[transition-state theory on ωB97M-V//r2SCAN+rVV10] amorphous SiO2 with 4.1 OH per nm², reaction O-H* + Ru(EtCp)2 → O-Ru(EtCp)* + EtCpH (Ru(EtCp)2 = bis(ethylcyclopentadienyl)ruthenium) at a full inhibitor layer of hexamethyldisilazane (bound by SiMe3(NHSiMe3) + H* → SiC3H9* + SiC3H11N; 2.8 per nm²), 1.45 nm² cell, gas at 10 Pa (remark: not checked against measurements; from a constrained structure, not a true saddle; one patch of a glass that a learned potential made; the final products' energy is unknown; the slab has a lower form; with estimated vibrations): log10 of net reaction events per site per second at 150 °C, disregarding competing reactions = -64.8, log10 of net reaction events per site per second at 250 °C, disregarding competing reactions = -53.0, log10 of net reaction events per site per second at 350 °C, disregarding competing reactions = -45.0